Simulation summary

TASK on r²SCAN geometries predicts that InGaZnO4 (R3m) with Ta on 11.1% of the Zn sites (1.4×10²¹ cm⁻³) (crystal with Ga and Zn in separate layers, periodic array of neutral dopants, at the undoped r2SCAN lattice, site symmetry m, no spin-orbit coupling) (remark: not checked against measurements; another form is close in energy, and other methods may prefer it) has a Ta contribution to the conduction band minimum of 1.1 % and a minority-minus-majority spin splitting of the conduction band minimum (CBM) of 0.062 eV.